At the MACE-MPA-0 (machine-learned potential) level, V2CrO6 (I-42m) shows a bulk elastic modulus of 144 GPa.